DFT results

When a neutral O vacancy in AgMoO3 (R-3c) is calculated with DFT-r2SCAN, the total magnetic moment change ΔM upon vacancy formation is 0.00 μ_B.
When TiIr5Ga2 (I4/mmm) is calculated with DFT-r2SCAN, the net magnetic moment μ is 0.00 Bohr magnetons per atom.
When monoclinic Cd6ZnSb2Te4 (P21/c, monoclinic) is calculated with r2SCAN+rVV10, the D_calc is 6.01 g cm⁻³, the ΔE vs. competing phases is 20 meV/atom and the energy of cohesion is 2.27 eV/atom.
When Ru4SnGe2Si (P1) is calculated with DFT-r2SCAN, the net magnetic moment μ is 0.00 Bohr magnetons per atom.
We ran r2SCAN+rVV10 on monoclinic VO(SeO3)F (P21, monoclinic) and found that its bulk elastic modulus is 33 GPa.
When the (01-1) surface of litidionite (KNaCuSi4O10) is calculated with DFT-r2SCAN, the ionization potential (IP) is 5.72 eV.
We ran DFT-HSE06 on orthorhombic NbVO4 (Pbcn, orthorhombic) and found that its net magnetic moment μ is 0.17 Bohr magnetons per atom.
When the (0001) surface of rhombohedral NaCaTa2N4 (R-3m, rhombohedral) is calculated with DFT-r2SCAN (remark: on (0001), next to N and Na), the kinetic barrier to dissociative adsorption of H2 gas with the r2SCAN meta-GGA is 0.25 eV, the E_TS(H2 dissociation, r²SCAN) is 0.25 eV and the DFT-r2SCAN energy of side-by-side H2 dissociation products is -0.33 eV.